Computed values

Task: estimate the LAK on r2SCAN geometries result for an O atom (of a hydroxyl; neighbours Ga at 1.88 Å (which has 4 O), In at 2.15 Å (5 O); H at 0.993 Å; 0.99 Å from the defect) at an O vacancy holding two H (charge +2; as one H on metal and a hydroxyl; the missing O was bonded to 2 In and 2 Zn; nearest metals Zn at 1.9 Å, Zn at 2.0 Å, In at 2.3 Å, In at 2.7 Å and Ga at 3.5 Å) in a-InGaZnO4 at a low density of 5.24 g/cm³ (remark: such values missed their lab check; a learned potential made the glass).
Answer: ¹⁷O QCC (C_Q) 5.79 MHz and EFG tensor asymmetry 0.88

Task: estimate the HSE06 on r2SCAN geometries result for an O atom (bonded to 1 Ga and 3 Zn; 2.93 Å from the defect) at an O vacancy holding one H (charge -1; as H on metal; the missing O was bonded to 1 Ga and 3 Zn; nearest metals Ga at 1.8 Å, Zn at 1.9 Å, Zn at 2.2 Å, Zn at 2.6 Å and Zn at 3.3 Å) in amorphous In-Ga-Zn oxide (In:Ga:Zn = 1:3:6) (remark: such values missed their lab check; a learned potential made the glass; metals trap two of the electrons, and in HSE06 such forms are almost never as stable as charge +1).
Answer: ¹⁷O QCC (C_Q) 4.98 MHz

Task: estimate the HSE06 on r2SCAN geometries result for an O atom (bonded to 1 In, 1 Ga and 1 Zn; 2.61 Å from the defect) at an O vacancy holding two H (charge 0; as two H on metals; the missing O was bonded to 2 Ga and 1 Zn; nearest metals Ga at 1.9 Å, Zn at 1.9 Å, Ga at 2.2 Å, Ga at 2.8 Å and In at 3.6 Å) in amorphous In-Ga-Zn oxide (In:Ga:Zn = 2:1:1) (remark: such values missed their lab check; a learned potential made the glass; includes a lasting rearrangement of the glass).
Answer: ¹⁷O QCC (C_Q) 5.70 MHz

Task: estimate the LAK on r2SCAN geometries result for an O atom (bonded to 2 In and 2 Ga; 2.50 Å from the defect) at an O vacancy holding one H (charge +1; as H on metal; the missing O was bonded to 1 In and 3 Ga; nearest metals Ga at 2.0 Å, In at 2.3 Å, Ga at 2.4 Å, Ga at 2.9 Å and In at 3.6 Å) in amorphous indium gallium oxide with an atomic In:Ga ratio of 1:5 (remark: such values missed their lab check; a learned potential made the glass).
Answer: ¹⁷O QCC (C_Q) -2.54 MHz

Task: estimate the LAK on r2SCAN geometries result for an O atom (bonded to 4 In; 2.95 Å from the defect) at interstitial H (charge +1; as a hydroxyl; nearest metals In at 2.5 Å, In at 2.6 Å, In at 2.6 Å, In at 2.9 Å and In at 3.1 Å) in amorphous InGaZnO_x (In/Ga/Zn molar ratio 10/1/1) (remark: such values missed their lab check; a learned potential made the glass).
Answer: ¹⁷O QCC (C_Q) -2.25 MHz

Q: What does HSE06 on r2SCAN geometries give for an O atom (bonded to 3 In; 2.99 Å from the defect) at interstitial H (charge -1; as H on metal; nearest metals Zn at 1.7 Å, In at 1.8 Å, In at 2.4 Å, In at 3.1 Å and Zn at 3.6 Å) in amorphous InGaZnO_x (In/Ga/Zn molar ratio 2/1/2) (remark: such values missed their lab check; a learned potential made the glass; usually not the lowest form at this charge)?
A: The ¹⁷O QCC (C_Q) is 5.55 MHz.